Simulation summary

We ran r2SCAN, with a core hole on NiLa₂BaO₅ (space group No. 113) (element: O) and found that its average O 1s binding energy (core-hole method) is 529.24 eV and its largest O 1s core-level shift between any two sites is 0.23 eV.